1. Mg₃CdGe₈ (R3̄m, rhombohedral): PBEsol+D3(BJ) (remark: doubtful: it includes the strain energy of another functional's geometry) ΔEf -0.01 eV/atom